Calculated properties

| formula | symmetry | method | remark | excess enthalpy over a mechanical mixture of C2/m Co₃NiSe₈ and C2/m Co₃NiS₈ [meV atom⁻¹] |
|---|---|---|---|---|
| Co₃NiSe₇S | No. 8 | PET-OMat-S (machine-learned potential) | doubtful: it includes the strain energy of another functional's geometry | 0.081 |